Simulation summary

## ordered Hf0.5Zr0.5O2 in Pc, N_O-N_O associate, polar orthorhombic phase, Hf and Zr in alternate (001) planes, charge +3, at a 3-fold site of O and a 4-fold site of O, C1 symmetry, atom: one of the defect's two N, with 1 N, 2 Hf and 1 Zr as neighbours
DFT (r2SCAN) results
single-atom spring constant k_max along the stiffest direction with all other atoms clamped: 101.2 eV/Å²
middle eigenvalue of the on-site force-constant matrix with all other atoms held fixed: 5.31 eV/Å²
on-site force constant along the softest direction (all other atoms fixed): 3.75 eV/Å²

## α-alumina in R-3c, Si_Al-Cl_O associate, charge 0, C1 symmetry, atom: the defect's Si, with 3 O as neighbours
DFT (r2SCAN) results
single-atom spring constant k_max along the stiffest direction with all other atoms clamped: 31.5 eV/Å²
middle eigenvalue of the on-site force-constant matrix with all other atoms held fixed: 30.1 eV/Å²
on-site force constant along the softest direction (all other atoms fixed): 25.9 eV/Å²